DFT results

According to PBEsol, L10 TiGa (+2.4% biaxial strain in (001), no Poisson relaxation) (remark: doubtful) has a mean biaxial stress (tension positive) of 5.964 GPa.